Formula & Space group & Case & Method & Result \\
\hline
PdPt$_2$Co & P4/mmm, No. 123 & - & PBEsol & magnetization M 0.73 Bohr magnetons per atom \\
Co$_3$WSi$_5$ & I$\bar{4}$m2, No. 119 & under biaxial strain of +0.8% in the (001) plane & r2SCAN & mean atomic volume 13.2 Å^3/atom \\
Ga$_2$CuHf$_6$ & P$\bar{6}$2m, No. 189 & - & PET-OMat-S (machine-learned potential) & mean atomic volume 19.6 Å^3/atom \\
Al$_3$CuAg$_4$ & P2/m, No. 10 & - & HSE06 & mean atomic volume 16.1 Å^3/atom \\
ordered LiBa$_{0.5}$Sr$_{0.25}$Ca$_{0.25}$P & C2/m, No. 12 & uniaxial strain ε = +1.5% along [100] & HSE06 & theoretical band gap 1.62 eV \\
Mg$_2$Pb$_3$Se$_5$ & R$\bar{3}$m, No. 166 & +2% biaxial strain in (11$\bar{2}$0), no Poisson relaxation & PBEsol & strain energy 7.825 meV/atom; average in-plane stress (tensile positive) 2.439 GPa \\
K2LaYO4 & P2/m & - & SCAN+rVV10 & E$_f$ -3.05 eV/atom \\
In$_2$GeS & Pmn2$_1$, No. 31 & at 6 gigapascals & r2SCAN-L & mean atomic volume 21.0 Å^3/atom \\